Computed values

## Rb2NaInI4 (space group P2/m)
PET-OMAD-S+D3(BJ) (machine-learned potential) results
shear modulus (VRH average): 7.16 GPa
E_VRH: 18.82 GPa
Poisson's ratio from the Hill-averaged bulk and shear moduli: 0.314
isotropic aggregate V_P: 2.478 km s⁻¹
polycrystalline shear wave velocity: 1.290 km s⁻¹
Debye characteristic temperature from elastic data: 126.3 K

## tetragonal GaLaO2S (space group P4mm, #99)
SevenNet-l3i5+D3(BJ) (machine-learned potential) results
shear modulus (VRH average): 41.96 GPa
E_VRH: 109.4 GPa
C11: 156.5 GPa
C12: 90.94 GPa
C13: 58.14 GPa
C33: 125.2 GPa

## Sc8Se7S5 (space group C2)
PET-MAD-S 1.6 (machine-learned potential) results
shear modulus (VRH average): 38.19 GPa
E_VRH: 92.15 GPa
highest Γ-point phonon frequency of the simulation cell: 330.8 1/cm
enthalpy of mixing ΔH_mix from the Fddd end members Sc2S3 and Sc2Se3: 7.754 meV per atom
Poisson's ratio from the Hill-averaged bulk and shear moduli: 0.206
isotropic aggregate V_P: 5.162 km s⁻¹

## cubic AlNbO4 (space group F-43m, #216)
PBEsol results
shear modulus (VRH average): 20.38 GPa
E_VRH: 57.12 GPa
C11: 113.6 GPa
C12: 87.54 GPa
C44: 27.54 GPa

## Cd7S2Se2Te3 (space group R3m)
PBEsol results
shear modulus (VRH average): 14.68 GPa
E_VRH: 39.97 GPa
C11: 71.31 GPa
C12: 37.53 GPa
C13: 33.95 GPa
C33: 78.35 GPa

## Al2Tl2SSe3 (space group P3m1)
PET-OMAD-S (machine-learned potential) results
shear modulus (VRH average): 27.08 GPa
E_VRH: 69.80 GPa
C11: 91.85 GPa
C12: 37.25 GPa
C13: 34.79 GPa
C33: 98.88 GPa

## rhombohedral ordered In0.2Al0.8P0.8As0.2 (space group R3m, #160)
GFN1-xTB (tight binding) results
shear modulus (VRH average): 31.24 GPa
E_VRH: 81.33 GPa
C11: 114.8 GPa
C12: 48.19 GPa
C13: 40.51 GPa
C33: 127.4 GPa

## HfZrO4 (space group Cmmm)
PBEsol results
shear modulus (VRH average): 100.4 GPa
E_VRH: 261.4 GPa
Poisson's ratio from the Hill-averaged bulk and shear moduli: 0.302
isotropic aggregate V_P: 6.927 km s⁻¹
polycrystalline shear wave velocity: 3.692 km s⁻¹

## Ga2S2Te (space group I41md)
PBEsol results
shear modulus (VRH average): 20.02 GPa
E_VRH: 48.42 GPa
C11: 58.91 GPa
C12: 13.14 GPa
C13: 13.51 GPa
C33: 52.08 GPa

## Sr2CuPdAl6 (space group Amm2)
PET-MAD-S 1.6 (machine-learned potential) results
shear modulus (VRH average): 34.28 GPa
E_VRH: 87.58 GPa
highest Γ-point phonon frequency of the simulation cell: 293.9 1/cm
enthalpy of mixing ΔH_mix from the I4mm end members SrPdAl3 and SrCuAl3: 0.974 meV per atom
Poisson's ratio from the Hill-averaged bulk and shear moduli: 0.277
isotropic aggregate V_P: 5.221 km s⁻¹

## monoclinic Ag2K2S4Th (space group C2/m, #12)
SevenNet-l3i5 (machine-learned potential) results
shear modulus (VRH average): 13.26 GPa
E_VRH: 34.83 GPa
Poisson's ratio from the Hill-averaged bulk and shear moduli: 0.313
isotropic aggregate V_P: 3.220 km s⁻¹
polycrystalline shear wave velocity: 1.680 km s⁻¹
Debye characteristic temperature from elastic data: 189.7 K

## cubic K2NaSb (space group F-43m, #216)
PET-OMat-S (machine-learned potential) results
shear modulus (VRH average): 6.00 GPa
E_VRH: 15.92 GPa
C11: 21.30 GPa
C12: 12.37 GPa
C44: 7.32 GPa
Poisson's ratio from the Hill-averaged bulk and shear moduli: 0.327

## rhombohedral Al2N4ScY (space group R3m, #160)
PBEsol results
shear modulus (VRH average): 134.9 GPa
E_VRH: 333.9 GPa
C11: 394.8 GPa
C12: 133.7 GPa
C13: 93.16 GPa

## orthorhombic CuIn3La4 (space group Pmm2, #25)
MACE-MPA-0 (machine-learned potential) results
shear modulus (VRH average): 11.97 GPa
E_VRH: 32.42 GPa
Poisson's ratio from the Hill-averaged bulk and shear moduli: 0.354
isotropic aggregate V_P: 2.878 km s⁻¹
polycrystalline shear wave velocity: 1.367 km s⁻¹
Debye characteristic temperature from elastic data: 145.4 K

## cubic AsGaO4 (space group F-43m, #216)
PET-OMAD-S (machine-learned potential) results
shear modulus (VRH average): 19.33 GPa
E_VRH: 54.45 GPa
C11: 111.6 GPa
C12: 92.77 GPa
C44: 31.18 GPa
Poisson's ratio from the Hill-averaged bulk and shear moduli: 0.408

## ScZrTi2P2 (space group I4mm)
MACE-MPA-0 (machine-learned potential) results
shear modulus (VRH average): 79.70 GPa
E_VRH: 201.3 GPa
C11: 203.1 GPa
C12: 115.3 GPa
C13: 91.43 GPa
C33: 277.0 GPa